{"formula": "Ca₃Pt₄Sn₄", "sg": "#217", "xc": "r2SCAN", "electric field gradient (EFG) Vzz at calcium nuclei [×10²¹ V/m²]": -4.57, "EFG asymmetry parameter η at the Ca site": 0.00, "size of the Ca NMR quadrupolar coupling CQ [MHz]": 4.51, "highest nuclear quadrupole resonance frequency of calcium [MHz]": 0.966, "electric field gradient (EFG) Vzz at tin nuclei [×10²¹ V/m²]": -20.6, "EFG asymmetry parameter η at the Sn site": 0.00}
{"formula": "K2PbP2O7", "sg": "P-1", "xc": "r2SCAN", "electric field gradient (EFG) Vzz at lead nuclei [×10²¹ V/m²]": -8.15, "EFG asymmetry parameter η at the Pb site": 0.87}
{"formula": "Sr₂ScNpO₆", "sg": "#14", "xc": "r2SCAN+U", "electric field gradient (EFG) Vzz at strontium nuclei [×10²¹ V/m²]": -4.85, "EFG asymmetry parameter η at the Sr site": 0.35, "size of the Sr NMR quadrupolar coupling CQ [MHz]": 35.8, "highest nuclear quadrupole resonance frequency of strontium [MHz]": 5.90, "electric field gradient (EFG) Vzz at scandium nuclei [×10²¹ V/m²]": 0.53, "EFG asymmetry parameter η at the Sc site": 0.18}
{"formula": "MnCrTeO₆", "sg": "#15", "xc": "r2SCAN+U", "electric field gradient (EFG) Vzz at manganese nuclei [×10²¹ V/m²]": -4.19, "EFG asymmetry parameter η at the Mn site": 0.51, "size of the Mn NMR quadrupolar coupling CQ [MHz]": 33.4, "highest nuclear quadrupole resonance frequency of manganese [MHz]": 9.58, "electric field gradient (EFG) Vzz at chromium nuclei [×10²¹ V/m²]": 1.18, "EFG asymmetry parameter η at the Cr site": 0.58}
{"formula": "KNiAsCl₆", "sg": "#149", "xc": "r2SCAN+U+rVV10", "electric field gradient (EFG) Vzz at chlorine nuclei [×10²¹ V/m²]": -11.4, "EFG asymmetry parameter η at the Cl site": 0.81, "size of the Cl NMR quadrupolar coupling CQ [MHz]": 22.6, "highest nuclear quadrupole resonance frequency of chlorine [MHz]": 12.5}
{"formula": "C₂H₈B₂F₆LiNO", "sg": "#63", "xc": "r2SCAN+rVV10", "electric field gradient (EFG) Vzz at lithium nuclei [×10²¹ V/m²]": -0.122, "EFG asymmetry parameter η at the Li site": 0.50, "size of the Li NMR quadrupolar coupling CQ [MHz]": 0.118, "highest nuclear quadrupole resonance frequency of lithium [MHz]": 0.062, "electric field gradient (EFG) Vzz at boron nuclei [×10²¹ V/m²]": -0.43, "EFG asymmetry parameter η at the B site": 0.15}
{"formula": "Fe₂Ta₂O₇", "sg": "#12", "xc": "r2SCAN+U", "electric field gradient (EFG) Vzz at iron nuclei [×10²¹ V/m²]": 17.6, "EFG asymmetry parameter η at the Fe site": 0.47, "electric field gradient (EFG) Vzz at tantalum nuclei [×10²¹ V/m²]": -5.95, "EFG asymmetry parameter η at the Ta site": 0.02, "size of the Ta NMR quadrupolar coupling CQ [MHz]": 456, "highest nuclear quadrupole resonance frequency of tantalum [MHz]": 97.7}
{"formula": "Dion–Jacobson RbLaTa₂O₇", "xc": "r2SCAN", "electric field gradient (EFG) Vzz at rubidium nuclei [×10²¹ V/m²]": 2.00, "EFG asymmetry parameter η at the Rb site": 0.00, "size of the Rb NMR quadrupolar coupling CQ [MHz]": 6.44, "highest nuclear quadrupole resonance frequency of rubidium [MHz]": 3.22, "electric field gradient (EFG) Vzz at lanthanum nuclei [×10²¹ V/m²]": 3.79, "EFG asymmetry parameter η at the La site": 0.00}